Simulation summary

Task: estimate the PBE result for Ir2NiCuAl4 (space group Cmmm) (remark: doubtful: it includes the strain energy of another functional's geometry).
Answer: heat of formation -0.7 eV per atom

Task: estimate the PBE result for ordered Al0.5In0.5N (space group R-3m).
Answer: heat of formation -0.3 eV per atom

In the lab, MgB2 (P6/mmm) shows a formation enthalpy of -13.3 kcal/mol (298 K).
Q: What does PBEsol give for AlB2-type magnesium diboride?
A: The heat of formation is -0.1 eV per atom.

Task: estimate the LDA result for CuInI3Br (space group Cm).
Answer: heat of formation -0.7 eV per atom